DFT results

MACE-MPA-0 (machine-learned potential) predicts that a V<sub>3</sub>PdCu(110) slab (space group I4mm) (t<sub>film</sub> = 4.2 Å) has a γ<sub>surf</sub> of 1.80 J m⁻².
r2SCAN+SOC gives a Ca<sub>2</sub>LaAg<sub>2</sub>Ge<sub>2</sub>(11-20) slab (space group R-3m) (t<sub>film</sub> = 4.6 Å) a density of states N(E) averaged over approximately E<sub>F</sub> ± 0.2 eV of 0.601 states/eV per atom.
r²SCAN predicts that a Sc<sub>6</sub>Sn<sub>2</sub>O(0001) slab (space group P-3m1) (t<sub>film</sub> = 20.4 Å) has a density of states N(E) averaged over approximately E<sub>F</sub> ± 0.2 eV of 1.181 states/eV per atom.
GGA-PBEsol gives an arsenic-on-sulfur substitution (As<sub>S</sub>) (next to 1 Ag, 2 Cr and 1 Ti) in AgCrTiS<sub>4</sub> (space group I2<sub>1</sub>2<sub>1</sub>2<sub>1</sub>) (sublattice concentration 1/16) a substitutional energy of 1.80 eV.
HSE gives a TiAgIn(100) slab (space group C2/m) (t<sub>film</sub> = 14.3 Å) (remark: doubtful: it includes the strain energy of another functional's geometry) a γ<sub>surf</sub> of 1.14 J m⁻².
LDA gives a 2D sheet of MoO<sub>2</sub>Cl<sub>2</sub> (space group Cc) (1 monolayer) a VBM depth below vacuum of 7.90 eV.
LDA gives a zinc-on-germanium substitution (Zn<sub>Ge</sub>) in C38-type MnAlGe (sublattice concentration 1/8) a density of states N(E) averaged over approximately E<sub>F</sub> ± 0.4 eV of 0.413 states/eV per atom, a spin polarization around the Fermi energy of 2.26 %, a total spin magnetic moment of the cell of 17 μ_B and a maximum local spin moment of 2.362 μ_B.
vdW-DF2 gives Co<sub>4</sub>NiPtAl<sub>6</sub> (space group C2/m) a calculated E<sub>gap</sub> of 0.00 eV.